formula	system	functional	remark	length of the breaking Si-H bond in the transition state [Å]	rigid-slab imaginary frequency at the first-order saddle point, given as a positive number [1/cm]	net charge on the adsorbate at the saddle point (Bader partitioning) [e]	ZPE(TS) − ZPE(reactant state) [eV]
SiH4* dissociation to SiH3* + H* over Ti-precovered (17.6 nm⁻²), Si-terminated C54-TiSi2(111)	in-plane cell area 1.36 nm²	rev-vdW-DF2	the program warned about an electronic state; the saddle is mainly another motion than the bond's breaking	1.49	27	-0.26	-0.02